Ga on Si's site near the interface of SiO2 on Si3N4, 1.1 Å into the amorphous SiO2 from interface 2, at a site bonded to 1 N + 3 O / r²SCAN (remark: one site in one model; shallow levels aren't counted) / stable charge across the gap of amorphous Si3N4 -1 e